DFT results

| crystal | space group | case | theory | result |
|---|---|---|---|---|
| cubic Pb1 Pd2 Sc1 | Fm-3m | neutral scandium vacancy, supercell of 32 atoms | r²SCAN | N(E) within ~0.4 eV of EF 0.490 states/eV per atom |
| L12 FePd3 | Pm-3m | Ni substituting for Fe, 12.5% Ni | PBEsol+DMFT | maximum PM-phase persistent d-shell moment 2.989 μB; largest unscreened (instantaneous) d-shell local moment 3.099 μB |